Simulation summary

compound	case	functional	remark	result
B in place of one N atom 4.3 Å below the TiN(100) surface	-	rev-vdW-DF2	this method missed its lab check on pure metals	substitution energy (B taken from gaseous BH3 minus 3/2 H2, N returned to gaseous NH3 minus 3/2 H2) 0.78 eV
Al-terminated γ-TiAl(110) surface with one topmost-layer Al atom replaced by S	indices given with respect to the four-atom unit cell	r2SCAN+rVV10 on rescaled rev-vdW-DF2 geometries	the same calculation in rev-vdW-DF2 missed its lab check on pure metals; the slab may have a lower magnetic state	E_sub (S from H2S(g) − H2(g), Al to Al(s)) -1.49 eV; seg. energy (ref. like site at depth 5.5 Å, negative favors this site) -1.86 eV
substitutional Cu at a lattice site 0.8 Å below the stepped Ru(10-15) surface	-	r2SCAN+rVV10 on rescaled rev-vdW-DF2 geometries	the same calculation in rev-vdW-DF2 missed its lab check on pure metals	Cu_Ru defect formation energy with chemical potentials from solid Cu and solid Ru 0.20 eV; seg. energy (ref. like site at depth 3.9 Å, negative favors this site) -0.63 eV
one Mo atom filling a monovacancy 4.7 Å beneath the Al(111) surface	-	r2SCAN+rVV10 on rescaled rev-vdW-DF2 geometries	the same calculation in rev-vdW-DF2 missed its lab check on pure metals	Mo_Al defect formation energy with chemical potentials from solid Mo and solid Al -1.00 eV
Si-terminated NbSi2(10-12) surface with one Si atom at 1.9 Å depth replaced by I	-	RPBE on rescaled rev-vdW-DF2 geometries	the same calculation in rev-vdW-DF2 missed its lab check on pure metals; metastable, as a structure with a displaced host atom lies over 1 eV lower	formation energy of substitutional I on the Si site relative to HI(g) − 1/2 H2(g) and Si(s) 3.07 eV; seg. energy (ref. like site at depth 4.1 Å, negative favors this site) -0.63 eV
Zn in place of one Rh atom 1.2 Å below the Rh(110) surface	-	r2SCAN+rVV10 on rescaled rev-vdW-DF2 geometries	the same calculation in rev-vdW-DF2 missed its lab check on pure metals	Zn_Rh defect formation energy with chemical potentials from solid Zn and solid Rh -0.82 eV; seg. energy (ref. like site at depth 5.2 Å, negative favors this site) -0.21 eV
Si-terminated CoSi2(111) surface with one Si atom at 4.5 Å depth replaced by Br	-	RPBE on rescaled rev-vdW-DF2 geometries	the same calculation in rev-vdW-DF2 missed its lab check on pure metals; the thin clean slab is slightly more stable with its upper planes slid	formation energy of substitutional Br on the Si site relative to HBr(g) − 1/2 H2(g) and Si(s) 3.69 eV; seg. energy (ref. like site at depth 6.1 Å, negative favors this site) -0.01 eV
Pt in place of one Mo atom 4.6 Å below the Mo(100) surface	-	BEEF-vdW on rescaled rev-vdW-DF2 geometries	the same calculation in rev-vdW-DF2 missed its lab check on pure metals	Pt_Mo defect formation energy with chemical potentials from solid Pt and solid Mo 0.23 eV
Al/Co-terminated CoAl(110) with one Al atom 2.1 Å below the surface replaced by Cu	-	RPBE on rescaled rev-vdW-DF2 geometries	the same calculation in rev-vdW-DF2 missed its lab check on pure metals	Cu_Al defect formation energy with chemical potentials from solid Cu and solid Al 1.82 eV; seg. energy (ref. like site at depth 4.1 Å, negative favors this site) 0.07 eV
(112) slab of tetragonal WSi2 with one Hf atom substituted at the W site 5.1 Å below its Si-terminated surface	-	rev-vdW-DF2	this method missed its lab check on pure metals	Hf_W defect formation energy with chemical potentials from solid Hf and solid W 0.28 eV
Al3Ta(110) slab with one As atom substituted at the Ta site 4.0 Å below its Al-terminated surface	off-site relaxation of As	rev-vdW-DF2	this method missed its lab check on pure metals	ΔE for host + AsH3(g) → host with As in place of one Ta + 3/2 H2(g) + Ta(s) 1.27 eV
one Ru atom filling a monovacancy 4.4 Å beneath the W(110) surface	-	rev-vdW-DF2	this method missed its lab check on pure metals	Ru_W defect formation energy with chemical potentials from solid Ru and solid W 0.78 eV
Mo in place of one Pd atom in the top plane of the Pd(100) surface	-	rev-vdW-DF2	this method missed its lab check on pure metals	Mo_Pd defect formation energy with chemical potentials from solid Mo and solid Pd -0.29 eV; seg. energy (ref. like site at depth 3.9 Å, negative favors this site) 1.02 eV
Al_Mo defect at a depth of 2.3 Å in Mo/Si-terminated tetragonal MoSi2(110)	-	RPBE on rescaled rev-vdW-DF2 geometries	the same calculation in rev-vdW-DF2 missed its lab check on pure metals	Al_Mo defect formation energy with chemical potentials from solid Al and solid Mo 2.74 eV; seg. energy (ref. like site at depth 4.6 Å, negative favors this site) -0.43 eV
Si/Ti-terminated TiSi(210) with one Si atom 0.7 Å below the surface replaced by C	axes b < c < a	RPBE on rescaled rev-vdW-DF2 geometries	the same calculation in rev-vdW-DF2 missed its lab check on pure metals	substitutional incorporation energy (C supplied by gaseous CH4 minus 2 H2, displaced Si going to crystalline Si) 3.57 eV; seg. energy (ref. like site at depth 5.0 Å, negative favors this site) 0.23 eV
Si-terminated ZrSi2(021) surface with one Si atom at 0.4 Å depth replaced by Pt	axes c < a < b, Pt relaxes off the site	BEEF-vdW on rescaled rev-vdW-DF2 geometries	the same calculation in rev-vdW-DF2 missed its lab check on pure metals	Pt_Si defect formation energy with chemical potentials from solid Pt and solid Si -1.11 eV; seg. energy (ref. like site at depth 5.3 Å, negative favors this site) -1.05 eV